Calculated properties

Rh(CH2CCH2)(CO)2/RhSi(011) (MnP-type, Si-terminated, axes b < a < c) by rev-vdW-DF2 → net Bader charge on the adsorbate -1.54 e, work function change on adsorption (one adsorbate per 1.58 nm²) 0.15 eV, highest harmonic wavenumber of the adsorbate 3003 cm-1
clean (111) surface of copper, reaction Ru(tmm)(CO)3 → Ru(CO)3* + tmm* (Ru(tmm)(CO)3 = tricarbonyl(trimethylenemethane)ruthenium) at a full inhibitor layer of butylamine (bound by BuNH2 → C4H10N* + ½ H2; 6.1 per nm²), cell footprint 1.48 nm², gas pressure set to 10 Pa by transition-state theory on r2SCAN+rVV10 (remark: not checked against measurements; a surface atom is drawn up, over an unknown barrier; from a constrained structure, not a true saddle; its electronic state is in doubt; the final products' energy is unknown; with estimated vibrations) → log10 of the net rate per site in s⁻¹, ignoring competing reactions (150 °C) -38.7, log10 of the net rate per site in s⁻¹, ignoring competing reactions (250 °C) -31.4, log10 of the net rate per site in s⁻¹, ignoring competing reactions (350 °C) -26.4
non-crystalline In–Ga–Zn oxide with [In]:[Ga]:[Zn] = 4:2:3, O atom (bonded to 2 In and 2 Zn at 1.98 to 2.25 Å), melt-quench model no. 3, without defects by DFT-r2SCAN (remark: such values missed their lab check; a learned potential made the glass; the sign means little, as η is near 1) → quadrupole coupling C_Q of ¹⁷O -2.08 MHz, field-gradient asymmetry η 0.99
clean Si(111)-2×2 with adatoms, band of the bend of SiH bonded to three Si (2 modes per cell) at the reacting site after the step GeH4(g) → GeH3* + H* (at an adatom and the nearest rest atom (bare Si and bare Si)), 1.5 nm² cell by r2SCAN+rVV10 (remark: the product may have lower forms) → harmonic wavenumber of the band's lowest mode 625 cm-1, harmonic wavenumber of the band's highest mode 630 cm-1
Al2Lu (No. 227), missing Lu atom by DFT-PBEsol (remark: the same calculation in r2SCAN missed its lab check on diffusion in compounds) → effective formation energy (stoichiometric crystal at 300 °C) 2.01 eV
SeO(OH)⁻ + O dissociation channel of isolated SeO2(OH)⁻ by ωB97M-V//ωB97X-D3(BJ) (remark: not checked against measurements) → dissociation energy at 0 K 4.94 eV
gaseous ReOF2, name: difluorooxorhenium by binary-encounter-Bethe (BEB) theory on Hartree-Fock orbitals with an ωB97M-V threshold (remark: not checked against measurements; Hartree-Fock's electronic state may differ from DFT's) → total electron-impact ionization cross section at 70 eV 6.76 Å², total electron-impact ionization cross section at 100 eV 7.12 Å², total electron-impact ionization cross section at 200 eV 6.39 Å², total electron-impact ionization cross section at 500 eV 4.16 Å², total electron-impact ionization cross section at 1000 eV 2.63 Å²
bare Mo(110), MoCl5 adsorbed on a full inhibitor layer of bis(dimethylamino)dimethylsilane (bound by SiMe2(NMe2)2 → SiC6H17N2* + ½ H2; 2.0 per nm²), 1.54 nm² cell by optB88-vdW//r2SCAN+rVV10 (remark: not checked against measurements; the adsorbed precursor is ionized, so this holds only at about one per cell) → molecular adsorption energy (negative if bound) -2.51 eV
reaction Al(C2H5)(Cp)* → Al(Cp)* + C2H5* on Al-terminated Al3Ta(110) by RPBE//rev-vdW-DF2 (remark: this method puts whole depositions too far uphill) → reaction energy (each species adsorbed separately) 0.01 eV
AlCl3/Ru(0001) by optB88-vdW//rev-vdW-DF2 (remark: the same calculation in rev-vdW-DF2 missed its lab check on binding energies; some starts fell apart, so it may be short-lived) → harmonic free energy of adsorption at 10 Pa (200 °C) -1.06 eV, harmonic free energy of adsorption at 10 Pa (300 °C) -0.82 eV, harmonic free energy of adsorption at 10 Pa (400 °C) -0.58 eV
OH-terminated amorphous SiO2 (4.1 OH nm⁻²), reaction Ru(tmm)(CO)3 → Ru(tmm)(CO)2* + CO (Ru(tmm)(CO)3 = tricarbonyl(trimethylenemethane)ruthenium) at a full inhibitor layer of benzotriazole (bound by benzotriazole + OH* → C6H4N3* + H2O; 2.1 per nm²), less one molecule per cell,, 1.45 nm² of surface per supercell by ωB97M-V//r2SCAN+rVV10 (remark: not checked against measurements; one patch of a glass that a learned potential made; the reference layer relaxed to a lower form; the slab has a lower form) → reaction energy (from the separated reactants to the adsorbed products) 0.54 eV, reaction energy (from the separated reactants to the separated products) 0.84 eV
gaseous Co(thd)2, thd: 2,2,6,6-tetramethyl-3,5-heptanedionato by PBE0-D3(BJ) → Co-O distance (centre to ligand) 1.926 Å, intrinsic atomic orbital charge on the central Co 1.35 e, Bader charge on the central Co 1.41 e
AlN (wurtzite), Mg content 16.7% and Si content 16.7% of cation sites, (0001) film, equibiaxial strain -3%, one SQS realization, cell contents Al32Mg8Si8N48 by DFT-PBEsol (remark: not checked against measurements) → longitudinal sound speed along c at open circuit 11.09 km/s
gas-phase reaction CHF3 → CF2 + HF by rev-vdW-DF2//PBE0-D3(BJ) (remark: the same calculation in ωB97M-V missed its lab check on main-group barriers) → activation enthalpy at 298 K (one step) 257.1 kJ/mol
4H-carborundum (No. 186), F-vacancy pair (F_C–V_Si), 4H polytype, charge +2, spin 3/2, on the hexagonal site of Si and the quasi-cubic site of C, about Cs symmetry, nucleus: C with 4 Si at 1.87 to 1.90 Å, 2.91 Å from the atom with the most spin, mean of 2 alike by DFT-HSE06 (remark: a state with opposed spins is lower; not HSE06's ground state) → isotropic ¹³C hyperfine coupling a 6.43 MHz, axial ¹³C hyperfine coupling b (A∥ = a + 2b) 1.62 MHz, net spin on the atom (in its Voronoi cell) 0.044 electrons, net s spin on the atom (in its PAW sphere) 0.003 electrons, net p spin on the atom (in its PAW sphere) 0.025 electrons
indium gallium zinc oxide (No. 10), Cr incorporated on the Ga sublattice, Ga and Zn ordered in rows, charge +2, spin 1/2, about Cs symmetry, nucleus: Cr with 5 O at 1.63 to 2.15 Å, part of the defect and with the most spin by r2SCAN on HSE06 geometries (remark: not checked against measurements) → quadrupole coupling eQVzz/h of ⁵³Cr -26.9 MHz